According to DD-r2SCANH with spin-orbit coupling, TlCaZrF7 (space group Cmcm) has an excess of the least direct gap over the band gap by DD-r2SCANH of 0.06 eV.